Computed values

Q: What does HSE06 ΔSCF on r2SCAN geometries give for a Zn atom (neighbours O at 1.88, 1.90 and 1.91 Å; nearest metal Zn at 2.79 Å; 2.65 Å from the defect) at an O vacancy (charge +2; the missing O was bonded to 1 In, 1 Ga and 1 Zn; nearest metals In at 2.2 Å, Zn at 2.7 Å, Ga at 2.8 Å, Zn at 3.0 Å and Zn at 3.2 Å) in low-density non-crystalline InGaZnO4 (mass density 5.24 g/cm³) (remark: not checked against measurements; a learned potential made the glass; without the cell's charged background, about 0.2 eV higher per unit of positive charge)?
A: The Zn 2p XPS binding energy shift vs. the mean over Zn atoms in the defect-free film is 0.24 eV.